Computed values

Calculations on the reaction B-N + NH3 → B-NH2 + H-N of one molecule with one B-N bond in amorphous SiBCN with 8% H (modelled as Si28B24N54C8H10) (at one 1.58 Å bond picked as typical, with the attacked B bonded to 3 N, and the leaving N to 3 B and 1 Si at angles of 103°, 106° and 136° to the bond, with the molecule beside it, before it reacts) with r2SCAN+rVV10 (remark: the glass is a bond-switching model; other bonds change too) yield a partial charge of the attacked boron from Bader analysis of 2.23 e, a Bader charge on the leaving N atom of -2.25 e, a net Bader charge on the reacting molecule's N of -1.46 e and a transferred-H Bader charge of 0.42 e. Calculations on the reaction B-O + H2 → B-H + H-O of one molecule with one B-O bond in BPSG dielectric containing three boron and two phosphorus atoms per 14 silicon atoms (represented by Si<sub>28</sub>B<sub>6</sub>P<sub>4</sub>O<sub>75</sub>) (at one 1.35 Å bond picked as typical, with the attacked B bonded to 3 O, and the leaving O to 1 B and 1 Si at an angle of 142° to the bond, before the molecule comes) with r2SCAN+rVV10 (remark: the glass is a bond-switching model) yield a partial charge of the attacked boron from Bader analysis of 2.43 e and a Bader charge on the leaving O atom of -1.62 e.